[r2SCAN on HSE06 geometries] wurtzite gallium(III) nitride (#186), lithium-manganese pair (Li_{i}–Mn_{Ga}), charge +1, spin 2, about C1 symmetry, nucleus: N with 1 Li at 1.93 Å, 3 Ga at 1.95 to 1.99 Å and 1 Mn at 2.13 Å, 2.13 Å from the atom with the most spin: e²Qq/h (¹⁴N) = -0.86 MHz, net spin within the atom's Voronoi cell = 0.071 electrons